First-principles data

Within PBEsol, scandium trialuminide [Pm-3m, No. 221] (L12 structure, in tension along [111], other stresses relaxed) is found to have a true stress at 1% tensile strain of 1.81 GPa, a true stress at 2.5% tensile strain of 4.25 GPa, a true stress at 5% tensile strain of 7.65 GPa, a true stress at 7.5% tensile strain of 10.3 GPa, a true stress at 10% tensile strain of 12.6 GPa and a true stress at 12.5% tensile strain of 14.3 GPa.